Simulation summary

crystal & symmetry & method & remark & result \\
\hline
Y3VO6 (21-31) surface & R-3 & r2SCAN & may be polar & surface energy 1.3 J/m2 \\
Th2AsN2 & P-3m1 & rev-vdW-DF2 & - & calculated band gap 0.0 eV \\